{"formula": "isolated slab with 6 metal-atom layers built from bulk P42/nmc ZrO2 in the (101) orientation", "case": "indexed on a 3.6 × 3.6 × 5.2 Å cell, with 2 H2O taken up on each face, doped with 1 Ti for Zr per 45 Å² cell, dopants in the outermost cation layer", "xc": "PBEsol on r2SCAN+rVV10 geometries", "remark": "the same calculation in r2SCAN+rVV10 missed its lab check", "segregation energy relative to the slab center (negative = favorable) [eV per Ti]": -0.500}